Computed values

| formula | system | functional | remark | activation energy of the reverse reaction from the separately adsorbed products [eV] |
|---|---|---|---|---|
| the reaction Si3H8* → SiH3SiHSiH3* + H* on Si-terminated Mo3Si(110) precovered with 5.9 I per nm² | 1.35 nm² cell | RPBE//rev-vdW-DF2 | an adsorbate has partly split; the layer rearranges into a higher form than its reference, and a lower one may exist | 0.24 |